Computed values

When YCo4Sn2Ge4 (I-42m) is calculated with DFT (r2SCAN), the Bader partial charge averaged over Y sites is 1.71 e, the Bader partial charge averaged over Co sites is -0.36 e, the Bader partial charge averaged over Sn sites is 0.24 e and the Bader partial charge averaged over Ge sites is -0.19 e.
When Cs3Pm2AcTe6 (C2/m) is calculated with r2SCAN+rVV10, the effective mass of electrons along the crystallographic b axis is 0.44 m₀, the electron effective mass me* at 4° from a is 0.45 m₀ and the conduction-band effective mass at 4° from the normal to the (001) plane is 0.64 m₀.
When Fe5CoRh2 (I4/mmm) is calculated with DFT (r2SCAN), the magnetization M is 2.3 μ_B/atom.
We ran r2SCAN+U on Cu7Mn11O24 (P1) and found that its Bader partial charge averaged over Cu sites is 0.96 e, its Bader partial charge averaged over Mn sites is 1.89 e and its Bader partial charge averaged over O sites is -1.14 e.